First-principles data

Formula & Space group & System & Theory & Remark & Result \\
\hline
gas-phase reaction Sc(NMe2)3 + H2O → Sc(NMe2)2(OH) + HNMe2 & - & - & CCSD(T)//PBE0-D3(BJ) & not checked against measurements; a structure keeps a stray imaginary mode & reaction enthalpy at 298 K -70.2 kJ/mol \\
W3NiB3 & Cmcm & r2SCAN structure, axes a < b < c & r2SCAN+SOC + Boltzmann transport with a constant mean free path & the same calculation in r2SCAN missed its lab check & ordinary weak-field Hall coefficient at 295 K (negative if electron-like) (field along a) -3.98 ×10⁻¹⁰ m³/C; ordinary weak-field Hall coefficient at 295 K (negative if electron-like) (field along b) -0.216 ×10⁻¹⁰ m³/C; ordinary weak-field Hall coefficient at 295 K (negative if electron-like) (field along c) -3.43 ×10⁻¹⁰ m³/C; ordinary weak-field Hall coefficient at 295 K (negative if electron-like) (averaged over directions) -2.54 ×10⁻¹⁰ m³/C \\
the reaction cyclo[CH(SiH)CHCHCHCH]* → cyclo[CH(Si)CHCHCHCH]* + H* on Si-terminated C54-TiSi2(111) & - & - & rev-vdW-DF2 & this method missed its lab check & activation barrier from the adsorbed reactant 0.48 eV \\
CH3CH(CH3)NCHCNC(CH2)CH2(ads) → CH3CH(CH2)NCHCNC(CH2)CH2(ads) + H(ads) on the Ni(111) surface & - & - & harmonic transition-state theory on optB88-vdW//rev-vdW-DF2 & the same calculation in rev-vdW-DF2 missed its lab check on barriers & log10 of the forward rate constant in s⁻¹ (200 °C) 4.7; log10 of the forward rate constant in s⁻¹ (300 °C) 6.1; log10 of the forward rate constant in s⁻¹ (400 °C) 7.1; log10 of the backward rate constant in s⁻¹ (300 °C, per site at unit coverages) 7.7 \\
cubic Au & Fm-3m, No. 225 & vacancy-Mn pair (VAu–MnAu), at the energy minimum of the migration path & RPBE & a rival form or path lies close; the same calculation in PBEsol missed its lab check & relaxation volume -9.9 Å³ \\
adsorbate-free Ir(111) & - & F atom (bonded to C; one of 6 alike) of intact adsorbed hexafluorobutadiene, adsorbate coverage of 0.98 per nm² & r2SCAN on r2SCAN+rVV10 geometries & - & Bader charge of F (ground state) -0.66 e; Bader charge of F (with the core hole, counting its charge) 0.03 e; adsorbate's gain of Bader electrons with the core hole (which overstates the charge transfer) 0.71; range of the initial-state F 1s shifts over the like atoms (highest less lowest) 0.52 eV \\
I adatom on clean Cu(111) & - & 1.14 adsorbates per nm² & r2SCAN+rVV10 & - & deformation energy of the surface 0.04 eV; interaction energy of the deformed adsorbate and surface -3.11 eV; nonlocal dispersion term of the adsorption energy -0.26 eV; zero-point energy change on adsorption 0.01 eV \\
cubic ordered In0.75Al0.25As & P-43m, No. 215 & substitutional O impurity at the As site (OAs), atomically ordered alloy & HSE06 & a further charge may be stable; this method missed its lab check & highest stable charge 1 e; lowest stable charge -1 e \\
second transition state in the aqueous cleavage of the Si-Ge bond of SiH2(GeH3)-GeH3 (a cluster model of SiGe) by water (helped by F⁻) & - & 3 further explicit waters, etchant at 1 mol/L, direct path with no adduct; at this point: H transfer & B3LYP-D4/C-PCM & - & Si-Ge distance (bond to the leaving group) 4.138 Å; magnitude of the imaginary frequency 1336 cm-1 \\
conversion of surface-bound AlH(N(CH3)2) to surface-bound Al(N(CH3)2) plus one H adatom on the aluminum/scandium-terminated (111) face of Al3Sc & - & - & optB88-vdW//rev-vdW-DF2 & the same calculation in rev-vdW-DF2 missed its lab check & activation barrier from the adsorbed reactant 0.63 eV \\
OH/4H-SiC(0001) (1 ML, Si on-top sites) & - & band of the O-H stretch of hydrogen-bonded OH bonded to Si (one mode per cell) at the reacting site after the step O-H* + SiMe3(NMe2) → O-SiMe3* + HNMe2, 1.0 nm² surface cell & r2SCAN+rVV10 & an idealized termination; the product may have lower forms; rough for a hydrogen-bonded group & anharmonic wavenumber (Morse estimate) 3544 cm-1 \\
Al(CH3)Cl2 on the (111) surface of molybdenum & - & - & detailed balance with unit sticking on rev-vdW-DF2 & this method missed its lab check on binding energies & log10 of the desorption rate constant in s⁻¹ (200 °C) -19.2; log10 of the desorption rate constant in s⁻¹ (300 °C) -12.8; log10 of the desorption rate constant in s⁻¹ (400 °C) -8.3 \\
isolated neutral K–Mn atom pair & - & in the lowest electronic state located & scalar-relativistic r2SCAN & - & highest occupied orbital energy (3 Å apart) -2.28 eV; highest occupied orbital energy (3.25 Å apart) -2.60 eV \\
gaseous ScCl2(NCO) & - & name: dichloro(isocyanato)scandium & ωB97X-D3(BJ) & - & Hirshfeld charge on the Sc atom 0.79 e; Hirshfeld charge on each Cl atom -0.24 e; Hirshfeld charge on the isocyanato ligand -0.31 e \\
gas-phase reaction Te(OtBu)2 + NH3 → Te(NH2)(OtBu) + tBuOH & - & - & transition-state theory on r2SCAN-D4//PBE0-D3(BJ) & not checked against measurements; the barrier from the reactants' complex may be much higher & log10 of the rate per molecule in s⁻¹ under 100 Pa of the co-reactant (200 °C) -6.3; log10 of the rate per molecule in s⁻¹ under 100 Pa of the co-reactant (300 °C) -4.8; log10 of the rate per molecule in s⁻¹ under 100 Pa of the co-reactant (400 °C) -3.7 \\
Si(110) surface with each topmost Si atom bonded to one H atom & - & etch step (*Si)(*SiH)2SiCl + H2O(g) → (*Si)(*SiH)SiCl(OH) + *SiH2 (H2O breaking the Si-Si chain bond), cell area 1.25 nm² & r2SCAN+rVV10 & this method missed its lab check on barriers & activation barrier (from the adsorbed state) 2.40 eV; transition-state energy (relative to the separated reactants) 2.22 eV; reverse barrier 1.68 eV \\